Calculated properties

Within PET-OMat-S (machine-learned potential), the W-Fe-Pt-Ni compound WFePtNi in P4mm is found to have an elastic constant C44 of 132.3 GPa, a Poisson's ratio (Hill average) of 0.306, a longitudinal speed of sound in a polycrystal of 4.832 km/s, a transverse speed of sound in a polycrystal of 2.552 km/s and an elastic Debye temperature of 355.3 K. Within HSE06, TiSiC$_{2}$ in P3m1 is found to have a calculated band gap of 1.63 eV. Within GGA-PBEsol, NbTiO$_{4}$ (niobium titanium oxide) in Pc is found to have a formation energy of -2.86 eV/atom. the Fe-Pt-Ag compound Fe$_{6}$PtAg in P4/mmm was studied in GGA-PBEsol, where its density equals 10.55 g/cm³, its mean distance to the nearest neighbour equals 2.597 Å, its lattice constant a equals 3.702 Å, its lattice constant c equals 7.331 Å and its mean distance from the Ag site to its 12 nearest neighbours equals 2.619 Å. Within r²SCAN, Ta$_{3}$W$_{2}$C$_{5}$ (tantalum tungsten carbide) in R$\bar{3}$m (at a pressure of 4 GPa) (remark: doubtful) is found to have a density of states within about 0.2 eV of the Fermi level of 0.310 states/eV per atom. NbWSSe$_{3}$ in P3m1 (+2% (0001) biaxial strain, out-of-plane dimension fixed) was studied in r2SCAN+D3(BJ), where its density of states within about 0.2 eV of the Fermi level equals 0.493 states/eV per atom, its energy relative to the unstrained cell equals 11.52 meV/atom and its mean in-plane stress, positive in tension equals 4.435 GPa. Within PBE+D3(BJ), Mo$_{4}$S$_{7}$Se in Pm (biaxially strained by -1.5% in the (001) plane) is found to have a longest distance from Se to its first shell of neighbours of 2.514 Å and a strain normal to the (001) plane of 0.533 %. PbHgSTe in P3m1 was studied in GGA-PBE, where its density equals 6.563 g/cm³, its mean distance to the nearest neighbour equals 2.807 Å, its lattice constant a equals 4.340 Å, its lattice constant c equals 8.802 Å and its mean distance from the Pb site to its 4 nearest neighbours equals 3.124 Å.